{"formula": "amorphous HfO2 with 6.7 OH per nm²", "case": "Ga atom (bonded to 3 C, and to O of the surface) of intact adsorbed GaEt3, coverage 0.84 per nm²", "xc": "HSE06 ΔSCF on r2SCAN+rVV10 geometries", "remark": "its lab check passed, but had no case like this; one small patch, and a learned potential made the glass; its calibration, in a metal, may not carry over", "binding energy Eb of the gallium 2p3/2 level with respect to the vacuum level of the surface without adsorbates (calibrated to one measured line) [eV]": 1120.30}
{"formula": "clean (101̄0) surface of GaN", "case": "surface Ga atom (bonded to 3 N, and to C of the adsorbate; 0.2 Å above the adsorbate-free surface's top heavy atom) beside reacted SiMe3(NMe2) (split into C4H12NSi (on Ga and N) and CH3 (on Ga)), adsorption density 1.01 nm⁻²", "xc": "HSE06 ΔSCF on r2SCAN+rVV10 geometries", "remark": "its lab check passed, but had no case like this; its calibration, in a metal, may not carry over; other products may be lower", "binding energy Eb of the gallium 2p3/2 level with respect to the vacuum level of the surface without adsorbates (calibrated to one measured line) [eV]": 1121.91}
{"formula": "bare NiSi(010), in the setting Pnma, whose b is the shortest axis", "case": "Ga atom (in CH3Ga; bonded to C, and to 2 Ni and 2 Si of the surface) of reacted GaMe3 (split into CH3Ga (on Ni and Si) and 2 × CH3 (on Si)), coverage 0.89 per nm²", "xc": "PBEsol ΔSCF on r2SCAN+rVV10 geometries", "remark": "its lab check passed, but had no case like this; the thin slab distorts; the surface is metastable, as it has a lower form; its calibration, in a metal, may not carry over; other products may be lower", "binding energy of the Ga 2p3/2 photoemission line (zero at the Fermi level, calibrated using one measured line) [eV]": 1116.18}
{"formula": "gaseous tris(dimethylamido)gallium (Ga(NMe2)3)", "case": "Ga atom (bonded to 3 N), isolated, in vacuum", "xc": "r2SCAN ΔSCF on r2SCAN+rVV10 geometries", "remark": "its lab check passed, but lacked some of these elements; its calibration, in a metal, may not carry over", "vacuum-referenced Ga 2p3/2 core-level binding energy calibrated against one experimental peak [eV]": 1122.61}